At the r2SCAN level, Ag2SiSe3 [P21/c] (-1.2% uniaxial strain along [010]) shows a calculated smallest direct gap of 1.263 eV.

According to HISS, In5As4Sb [Imm2, no. 44] has a calculated smallest direct gap of 0.544 eV and a hole mass (harmonic mean over directions) of 0.099 m_e.

At the LDA level, Sn2HgPb2S5 [R-3m, no. 166] shows a volume of 23.0 Å³ per atom.

At the PET-OMAD-S (machine-learned potential) level, Sc3In2P4N [Cm, no. 8] shows a volume of 18.4 Å³ per atom.

According to r2SCAN, Al3Ir3TiHf2Mg3 [Imm2, no. 44] (+1.5% biaxial strain in the (001) plane) has a volume of 16.1 Å³ per atom.

At the r2SCAN level, Ca2N2S [C2/c] shows a lattice constant a of 13.71 Å, a lattice constant b of 3.924 Å, a lattice constant c of 6.732 Å, a density of 2.676 g/cm³, a mean distance to the nearest neighbour of 1.992 Å and a β of the conventional cell of 106.0 °.

At the PBEsol level, CuBO2 [I-42d, no. 122] shows an energy of formation of -1.55 eV per atom.

According to PBEsol, FeInLa2O6 [R-3, no. 148] (remark: not the ground state; doubtful) has a mean electron mass of 3.65 electron masses.

At the PBEsol level, NbBiPb2O6 [P4/mmm, no. 123] shows an energy of formation of -1.53 eV per atom.

According to PBEsol, ScNiSi [P-62m] (on the lattice of ScNiAl) has a calculated band gap of 0.00 eV.

According to r2SCAN, Nb4N5 [I4/m, no. 87] has a lowest optical phonon at the zone centre (negative if imaginary) of 126.3 cm⁻¹.

At the rVV10 level, C5P4 [R3c, no. 161] shows an energy of formation of 1.02 eV per atom.

According to optPBE-vdW, Ga6PdCe [P4/mmm, no. 123] has a calculated band gap of 0.00 eV.

According to BLYP, BaGa6 [P4/mmm] has a calculated band gap of 0.00 eV.

According to PET-OMat-S (machine-learned potential), Sn2PtCaSi [I4mm, no. 107] has an elastic constant C44 of 20.34 GPa, a Poisson's ratio (Hill average) of 0.395, a longitudinal speed of sound in a polycrystal of 3.589 km/s, a transverse speed of sound in a polycrystal of 1.495 km/s and an elastic Debye temperature of 176.6 K.

According to HSE06+D3, Bi2STeCl2 [P3m1, no. 156] (-1% uniaxial strain along [0001]) has a calculated smallest direct gap of 1.716 eV.

At the WC level, Ta6As5P [P-62m, no. 189] shows a volume of 16.9 Å³ per atom.

According to HISS, Ag2Nb3 [Fmmm, no. 69] has a density of states within about 0.4 eV of the Fermi level of 0.488 states/eV per atom.

At the LDA level, Sr2OPo [P4/nmm, no. 129] shows an energy of formation of -2.47 eV per atom.

At the r2SCAN+rVV10 level, SnIr2Y [I4/mmm, no. 139] shows a density of states within about 0.2 eV of the Fermi level of 0.216 states/eV per atom and a mean Fermi velocity of 9.124 10⁵ m/s.

According to r2SCAN, Ni3ZrSi2 [P6/mmm, no. 191] has a net moment of 0.29 μB per atom.

According to HSE06, CuRbSe [P6_3/mmc, no. 194] has a calculated band gap of 1.28 eV.

According to MACE-MPA-0 (machine-learned potential), RhMgBa2 [R3m, no. 160] has a bulk modulus of 12 GPa.

At the r2SCAN+D3(BJ) level, Bi2Sr3Se6 [R-3m, no. 166] (-1.5% uniaxial strain along [1-100]) shows a lattice constant c of 61.75 Å, a density of 5.898 g/cm³, a mean distance to the nearest neighbour of 2.994 Å, a shortest distance from Sr to its first shell of neighbours of 3.067 Å, a longest distance from Sr to its first shell of neighbours of 3.084 Å and a mean transverse strain of 0.465 %.

At the r2SCAN level, Y2Hf3TiIr4 [C222] shows a calculated band gap of 0.00 eV.

According to PET-OMAD-S (machine-learned potential), TaRe2MoP4 [P3m1] (remark: without LO-TO splitting) has a top optical phonon of 427 cm⁻¹.

At the rVV10 level, Bi2Se2IBr [Pm, no. 6] (+2.4% uniaxial strain along [001]) shows a volume of 34.5 Å³ per atom.

At the PET-OMAD-S (machine-learned potential) level, CuBC4N4 [P-43m, no. 215] shows an energy of formation of 0.24 eV per atom.

According to PET-OMat-S (machine-learned potential), La3CuAl3Si2 [P-62m] has a lowest optical phonon at the zone centre (negative if imaginary) of 87.87 cm⁻¹.

At the MS2 level, NbW2 [Cmcm, no. 63] shows a density of states within about 0.2 eV of the Fermi level of 0.413 states/eV per atom.

According to LDA, Ga5P4As [I-4m2, no. 119] has an elastic constant C13 of 61.06 GPa, an elastic constant C33 of 137.2 GPa, an elastic constant C44 of 68.20 GPa, a Poisson's ratio (Hill average) of 0.241, a Vickers hardness (empirical estimate) of 8.171 GPa and a longitudinal speed of sound in a polycrystal of 5.936 km/s.

According to PBEsol, Pd3WS3Se2 [Cm] has a volume of 18.2 Å³ per atom.